Computed values

Formula, Space group, System, Functional, Remark, Result
Ni3As2Te2, C2/m, -, PBEsol, "doubtful: the average over energy may be far from the value at the Fermi level itself, and can even change the other way", DOS near EF (about ±0.2 eV) 0.549 states/eV per atom
Cr3Si, "Fm-3m, cubic", -, revTPSS, doubtful, DOS near EF (about ±0.2 eV) 0.572 states/eV per atom; average Fermi velocity 2.769 10⁵ m/s; electron spin polarization in an energy window around EF -51.63 %; highest spin magnetic moment among all atomic sites 1.507 μB
Ru3Mo, "Pmm2, orthorhombic", "ε_[010] = -1%, uniaxial", SCAN, -, DOS near EF (about ±0.2 eV) 0.849 states/eV per atom; average Fermi velocity 4.719 10⁵ m/s
Ga7Pd2Sc, "I4/mmm, tetragonal", -, vdW-DF3-opt1, -, DOS near EF (about ±0.2 eV) 0.290 states/eV per atom
ZrHf2N, "Cmmm, orthorhombic", -, optB88-vdW, -, DOS near EF (about ±0.2 eV) 0.474 states/eV per atom; average Fermi velocity 3.917 10⁵ m/s
WAg5Zn4, P4/mmm, -, HSE06, -, DOS near EF (about ±0.2 eV) 0.307 states/eV per atom
AuSrAs, "P-6m2, hexagonal", "+2.4% (0001) biaxial strain, out-of-plane dimension fixed", HSE03+SOC, -, DOS near EF (about ±0.2 eV) 0.121 states/eV per atom; strain energy Es 16.39 meV per atom; direction-averaged in-plane stress σip (positive for tension) 4.192 GPa
Pd6TiY, "Pmm2, orthorhombic", with the lattice vectors of YTiAu6, mBEEF, -, DOS near EF (about ±0.2 eV) 0.521 states/eV per atom
SrAgSn, P-6m2, -, r2SCAN+D3(BJ)-ATM, -, DOS near EF (about ±0.2 eV) 0.237 states/eV per atom
BiInBa2P, "P2_1/m, monoclinic", at a pressure of 0.5 GPa, v2-sregTM, -, DOS near EF (about ±0.2 eV) 0.462 states/eV per atom
NbPt, Pmma, +3.6% shear strain between [010] and [001], WC+SOC, -, DOS near EF (about ±0.2 eV) 0.881 states/eV per atom; average Fermi velocity 3.837 10⁵ m/s
Ag3In5, Pmmm, -, PBEsol, -, DOS near EF (about ±0.2 eV) 0.348 states/eV per atom
Cu3AgMo2Nb2, "P4mm, tetragonal", -, r2SCAN, -, DOS near EF (about ±0.2 eV) 0.758 states/eV per atom
MoBaH6, "R-3m, rhombohedral", -, PBEsol+SOC, -, DOS near EF (about ±0.2 eV) 0.190 states/eV per atom; highest spin magnetic moment among all atomic sites 1.978 μB; largest magnitude of the atomic orbital moment μL 0.009 μB
SnZrSe2Te2, "P-3m1, trigonal", -, r2SCAN+rVV10, -, DOS near EF (about ±0.2 eV) 0.249 states/eV per atom
Rh3CuAl4, Pmmm, -, HSE06, -, DOS near EF (about ±0.2 eV) 0.292 states/eV per atom
Hf3S3Se2Te, "P3m1, trigonal", -, r2SCAN+rVV10, -, DOS near EF (about ±0.2 eV) 0.161 states/eV per atom
Co4Ir2WMo, "Amm2, orthorhombic", -, r2SCAN, -, DOS near EF (about ±0.2 eV) 0.492 states/eV per atom; electron spin polarization in an energy window around EF 15.18 %; highest spin magnetic moment among all atomic sites 1.307 μB
Sn2GeTe6, "R-3, rhombohedral", -, rev-vdW-DF2, doubtful, DOS near EF (about ±0.2 eV) 0.553 states/eV per atom
Pt6MnCr, "P4/mmm, tetragonal", -, PBEsol+SOC, -, DOS near EF (about ±0.2 eV) 1.080 states/eV per atom; highest spin magnetic moment among all atomic sites 3.691 μB; largest magnitude of the atomic orbital moment μL 0.175 μB
Mo3NbTi2, "R-3m, rhombohedral", -, r2SCAN+rVV10, -, DOS near EF (about ±0.2 eV) 0.610 states/eV per atom
Fe3Mn, "P6_3/mmc, hexagonal", -, r2SCAN+SOC, -, DOS near EF (about ±0.2 eV) 0.993 states/eV per atom; highest spin magnetic moment among all atomic sites 3.116 μB; largest magnitude of the atomic orbital moment μL 0.038 μB
NiLaMg2, "Cmcm, orthorhombic", -, LDA, -, DOS near EF (about ±0.2 eV) 0.623 states/eV per atom
Nb2PdTe6, -, freestanding sheet, PBEsol, -, DOS near EF (about ±0.2 eV) 0.305 states/eV per atom